Formula & Space group & Method & Formation energy [eV/atom] \\
\hline
lithium gallium telluride (LiGaTe$_{2}$) & P3m1, trigonal & r2SCAN+rVV10 & -0.59 \\
Ni6 O8 Pt1 & Fm$\bar{3}$m, cubic & r2SCAN meta-GGA & -1.04 \\
Ho1 Li2 Te4 Y1 & P2/m, monoclinic & r2SCAN meta-GGA & -1.49 \\
C2 Sc2 Zr1 & R$\bar{3}$m, rhombohedral & r2SCAN+rVV10 & -0.74 \\